Calculated properties

Dy₄CrGa₁₂ [Im3̄m, no. 229] by DFT (r2SCAN) -> density 8.07 g/cm³, energy above competing phases 19 meV/atom, states at Fermi level 0.31 per eV per atom
(001)-oriented ZrCo₂Si₂ surface [I4/mmm, no. 139] by RPBE -> adsorption energy of H by RPBE -0.35 eV, adsorption energy of N by RPBE -1.35 eV, adsorption energy of H less that of N by RPBE 0.993 eV
(112)-oriented Sr₃Mg₂In₉ surface [Immm, no. 71] by DFT (r2SCAN) -> work function 3.47 eV
RaBe(PO₄)F [Cc, no. 9] by hybrid DFT (HSE06) -> calculated band gap 7.73 eV
Bi2Mo3O12 [P21/c], Sr on Bi's site by the study of a defect (r2SCAN, against HSE06's band edges) -> defect's formation energy in mid-gap, under the growth that favours it 0.77 eV
CsAgZrTe₃ [Cmcm, no. 63] by r2SCAN+rVV10 -> density 5.98 g/cm³, energy above competing phases 29 meV/atom, cohesive energy 3.85 eV/atom
(101̄2)-oriented Ti₄SiN₃ surface [P6₃/mmc, no. 194] by DFT (r2SCAN) -> work function 3.37 eV
LiRh3 [Imm2], (010) surface, sites: 1 by RPA, on RPBE's structures -> adsorption energy of H in the RPA -0.84 eV